β-gallium oxyhydroxide, free carriers (electrons) | r²SCAN+SOC | S (600 K, doping 1e+18 cm⁻³) -434 uV/K | S (600 K, doping 1e+19 cm⁻³) -241 uV/K | S (600 K, doping 1e+20 cm⁻³) -86 uV/K